First-principles data

The N-N pair (N_O–N_O) in alpha-quartz GeO₂ (charge -1, spin 1/2, about C1 symmetry, nucleus: Ge with 3 O at 1.74 to 1.76 Å and 1 N at 1.81 Å, 1.81 Å from the atom with the most spin) was studied in DD-PBE0 on HSE06 geometries (remark: this charge is never the stable one), where its C_Q(⁷³Ge) equals 25.5 MHz and its Voronoi spin population of the atom equals 0.000 electrons.